DFT results

- cubic cadmium gallium sulfide [Fd-3m]: DFT-LDA wavenumber of the lowest-lying optical phonon at the Brillouin zone centre (negative if imaginary) 70.74 cm⁻¹
- tetragonal SnSiGe<sub>2</sub> [P-4m2], -1% [100] uniaxial strain: PET-MAD-S 1.6 (machine-learned potential) wavenumber of the lowest-lying optical phonon at the Brillouin zone centre (negative if imaginary) 74.44 cm⁻¹
- tetragonal WMoCuAl<sub>5</sub> [P4/mmm]: GGA-PBE wavenumber of the lowest-lying optical phonon at the Brillouin zone centre (negative if imaginary) 87.71 cm⁻¹
- 1T-titanium(IV) selenide [P-3m1], +3% biaxial strain parallel to (0001), zero out-of-plane strain: PBE+D3(BJ) wavenumber of the lowest-lying optical phonon at the Brillouin zone centre (negative if imaginary) 137.3 cm⁻¹
- niobium(IV) selenide, 2D slab, strained -1.2% along both in-plane axes: GFN1-xTB (tight binding) wavenumber of the lowest-lying optical phonon at the Brillouin zone centre (negative if imaginary) 112.0 cm⁻¹
- cubic Mg<sub>2</sub>Bi [Fm-3m]: PW91 wavenumber of the lowest-lying optical phonon at the Brillouin zone centre (negative if imaginary) 139.7 cm⁻¹
- Hg3SeTe2 [P3m1]: DFT-LDA wavenumber of the lowest-lying optical phonon at the Brillouin zone centre (negative if imaginary) 19.26 cm⁻¹
- WSO<sub>6</sub>, 2D slab: GGA-PBEsol wavenumber of the lowest-lying optical phonon at the Brillouin zone centre (negative if imaginary) -548.1 cm⁻¹
- ZrTiPd2Sn2 [P-4m2], at 6 GPa: PET-MAD-S 1.6 (machine-learned potential) wavenumber of the lowest-lying optical phonon at the Brillouin zone centre (negative if imaginary) 102.7 cm⁻¹
- Y2ScInN4 [R3m], -4.5% biaxial strain in the (0001) plane, other dimensions held: GGA-PBEsol wavenumber of the lowest-lying optical phonon at the Brillouin zone centre (negative if imaginary) 106.6 cm⁻¹
- SrLaInO4 [I4mm]: MACE-MPA-0 (machine-learned potential) wavenumber of the lowest-lying optical phonon at the Brillouin zone centre (negative if imaginary) -103.7 cm⁻¹
- 2H-plumbous iodide, under biaxial strain of +3% in the (0001) plane: rev-vdW-DF2 wavenumber of the lowest-lying optical phonon at the Brillouin zone centre (negative if imaginary) 54.73 cm⁻¹
- tetragonal strontium titanium trioxide [P4mm], +1.6% biaxial strain parallel to (001), zero out-of-plane strain: r2SCAN meta-GGA wavenumber of the lowest-lying optical phonon at the Brillouin zone centre (negative if imaginary) -170.1 cm⁻¹
- hexagonal zinc metal [P6/mmm]: PET-OMAD-S (machine-learned potential) wavenumber of the lowest-lying optical phonon at the Brillouin zone centre (negative if imaginary) -48.01 cm⁻¹
- anatase TiO2 [I41/amd]: DFT-LDA wavenumber of the lowest-lying optical phonon at the Brillouin zone centre (negative if imaginary) 150.6 cm⁻¹
- cubic trilithium antimonide [Fm-3m]: PET-OMat-S (machine-learned potential) wavenumber of the lowest-lying optical phonon at the Brillouin zone centre (negative if imaginary) 160.7 cm⁻¹
- orthorhombic In<sub>2</sub>GaSb<sub>2</sub>As [Imm2]: r2SCAN meta-GGA wavenumber of the lowest-lying optical phonon at the Brillouin zone centre (negative if imaginary) 46.99 cm⁻¹
- K2NiF4-type dibarium stannate, under biaxial strain of -1.5% in the (110) plane: GGA-PBEsol wavenumber of the lowest-lying optical phonon at the Brillouin zone centre (negative if imaginary) 84.74 cm⁻¹, mean clamped-ion dielectric constant 4.370, long-wavelength refractive index n<sub>∞</sub> averaged over polarisation directions 2.091
- BaCaMg4As4 [P2/m], -0.8% biaxial strain in the (001) plane: GGA-PBEsol wavenumber of the lowest-lying optical phonon at the Brillouin zone centre (negative if imaginary) 86.55 cm⁻¹
- orthorhombic Ti<sub>2</sub>CdPb [Pmmm]: PET-OMAD-S (machine-learned potential) wavenumber of the lowest-lying optical phonon at the Brillouin zone centre (negative if imaginary) 72.69 cm⁻¹
- ScTaO4 [P-4m2]: GGA-PBE wavenumber of the lowest-lying optical phonon at the Brillouin zone centre (negative if imaginary) -134.9 cm⁻¹, mean clamped-ion dielectric constant 6.030, long-wavelength refractive index n<sub>∞</sub> averaged over polarisation directions 2.456, signed birefringence (n<sub>ε</sub> − n<sub>ω</sub>) -0.293
- anatase hafnium(IV) oxide, under biaxial strain of -1% in the (001) plane: GGA-PBEsol wavenumber of the lowest-lying optical phonon at the Brillouin zone centre (negative if imaginary) 116.2 cm⁻¹
- cubic aluminium arsenide, +1.5% [111] uniaxial strain: GFN1-xTB (tight binding) wavenumber of the lowest-lying optical phonon at the Brillouin zone centre (negative if imaginary) 329.3 cm⁻¹
- BiSbSeTe2 [R3m], +0.75% biaxial strain in the (0001) plane: PBE+D3(BJ) wavenumber of the lowest-lying optical phonon at the Brillouin zone centre (negative if imaginary) 45.25 cm⁻¹